{"compound": "Sn2O(C4O4)·H2O", "space_group": "C2/m", "method": "r2SCAN and r2SCAN+rVV10", "static permittivity": 14.8}
{"compound": "CaFe2F10", "space_group": "Pc", "method": "r2SCAN+U and HSE06", "static permittivity": 6.2}
{"compound": "MnSnGeO6", "space_group": "P4_2nm", "method": "r2SCAN+U and HSE06", "static permittivity": 15.6}
{"compound": "Sr3AlHO4", "space_group": "I4/mcm", "method": "DFT-r2SCAN", "static permittivity": 16.3}
{"compound": "ZnInF4", "space_group": "P1", "method": "DFT-r2SCAN", "static permittivity": 15.8}
{"compound": "CaO3", "space_group": "Aea2", "method": "DFT-r2SCAN", "static permittivity": 8.8}
{"compound": "RuPS", "space_group": "P2_1/c", "method": "DFT-r2SCAN", "static permittivity": 23.3}
{"compound": "SrCaAg2P2", "space_group": "P-3m1", "method": "DFT-r2SCAN", "static permittivity": 26.2}
{"compound": "terbium chromate(V) (TbCrO4)", "space_group": "I4_122", "method": "r2SCAN+U and HSE06", "static permittivity": 12.9}
{"compound": "Er2Cu2O5", "space_group": "Pna2_1", "method": "r2SCAN and HSE06", "static permittivity": 12.1}
{"compound": "CaSiAs2", "space_group": "I-42d", "method": "DFT-r2SCAN", "static permittivity": 24.7}
{"compound": "SrCrIrO6", "space_group": "P312", "method": "r2SCAN+U and HSE06", "static permittivity": 13.0}